Relaxed structures from a DFT study of these cases:
- an α-In2Se3-type monolayer of In2Se3 in its polar form; the polar form is taken with its fourfold metal below and sixfold above
- an α-In2Se3-type monolayer of In2Se3 at the transition state of uniform reversal with its dipole like the polar form's; the polar form is taken with its fourfold metal below and sixfold above
- an α-In2Se3-type monolayer of In2Se3 at the transition state of uniform reversal with its dipole opposite to the polar form's; the polar form is taken with its fourfold metal below and sixfold above

They can include metastable forms, forms that only their symmetry keeps from distorting, and reference structures, such as a clean host or a free molecule. Many lattices were held, and may come from another functional.

A free-standing sheet (2 In and 3 Se atoms), relaxed in r2SCAN+rVV10:
5
Lattice="3.491 -2.0155 0 3.491 2.0155 0 0 0 21" pbc="T T F"
Se 5.68 -0.024 7.299
In 1.013 -0.072 8.591
Se 2.911 0.2 10.5
In 5.689 -0.035 12.409
Se 0.998 -0.07 13.701

A free-standing sheet (2 In and 3 Se atoms), relaxed in r2SCAN+rVV10 while held at one point of the path of reversal:
5
Lattice="3.491 -2.0155 0 3.491 2.0155 0 0 0 21" pbc="T T F"
Se 5.68 -0.024 7.304
In 1.012 -0.073 8.596
Se 2.911 0.2 10.505
In 5.689 -0.035 12.414
Se 0.999 -0.069 13.706

A free-standing sheet (2 In and 3 Se atoms), relaxed in PBEsol:
5
Lattice="3.4846 -2.0118 0 3.4846 2.0118 0 0 0 21" pbc="T T F"
Se 5.66 -0.034 7.315
In 1.001 -0.08 8.612
Se 2.92 0.192 10.5
In 5.681 -0.022 12.388
Se 1.001 -0.056 13.685

A free-standing sheet (2 In and 3 Se atoms), relaxed in PBEsol while held at one point of the path of reversal:
5
Lattice="3.4846 -2.0118 0 3.4846 2.0118 0 0 0 21" pbc="T T F"
Se 5.66 -0.034 7.32
In 1 -0.081 8.617
Se 2.92 0.193 10.504
In 5.68 -0.022 12.393
Se 1.001 -0.056 13.69

A free-standing sheet (2 In and 3 Se atoms), relaxed in LDA while held at one point of the path of reversal:
5
Lattice="3.4505 -1.9921 0 3.4505 1.9921 0 0 0 21" pbc="T T F"
Se 5.598 -0.037 7.346
In 0.985 -0.08 8.638
Se 2.908 0.183 10.505
In 5.621 -0.017 12.372
Se 0.99 -0.048 13.663
